Computed values

Crystal & Space group & System & Method & Remark & Result \\
\hline
HfZrO4 & Cmmm & Gd on Zr's site & DD-RSH-CAM & a lower state may be missing; the carriers may be the host's own; a charge may not be stable; a further charge may be stable; this method missed its lab check & highest thermodynamically stable charge state 1 e \\
monoclinic zirconia & P2₁/c & point defect Ta_Zr & HSE06 & a lower state may be missing; a further charge may be stable; this method missed its lab check & highest thermodynamically stable charge state 1 e; lowest stable charge state -1 e \\